Simulation summary

| crystal | space group | system | functional | remark | hole effective mass (harmonic mean over directions) [m_0] |
|---|---|---|---|---|---|
| ZnCO3 | R-3c | using the CdCO3 cell parameters | PBEsol | doubtful | 2.112 |
| BAlN2 | R-3m | - | LDA | - | 0.685 |
| ordered Ge0.5Si0.5C | P-4m2 | under uniaxial strain of +0.5% in the [001] direction | revPBE+D3(BJ) | - | 0.426 |
| ordered Mg0.5Zn0.5O | P-6m2 | -2% (0001) biaxial strain | PBE | - | 1.020 |